DFT results

We ran HSE06 on Ni on the Al site (Ni_Al) in tetragonal ordered In0.5Al0.5P [P-4m2, #115] and found that its distance from the Ni atom to its nearest neighbour, P (charge 0) is 2.30 Å, its displacement of the Ni atom from the lattice site (charge 0) is 0.02 Å, its distance from the Ni atom to its nearest neighbour, P (charge -1) is 2.34 Å, its displacement of the Ni atom from the lattice site (charge -1) is 0.14 Å, its distance from the Ni atom to its nearest neighbour, P (charge -2) is 2.33 Å and its displacement of the Ni atom from the lattice site (charge -2) is 0.01 Å.